Calculated properties

F/Si(100)-(2×1) (two F per dimer, one on each atom), one impact of a neutral 50 eV Ar atom, incident at 55° from the normal, on a line that passes 1.84 Å from F 1.5 Å above the top and 1.23 Å from F 1.5 Å above the top, slab at 0 K, depths below the host's highest atom, negative above it by r2SCAN molecular dynamics (remark: one trajectory, not a mean) -> projectile–nearest-atom separation at 421.3 fs 3.63 angstrom